Computed values

MoWSe2S2 (P3m1, trigonal) by rev-vdW-DF2 (remark: doubtful: it includes the strain energy of another functional's geometry) => energy of mixing from WMoSe4 and WMoS4 in the P-6m2 structure 5.716 meV/atom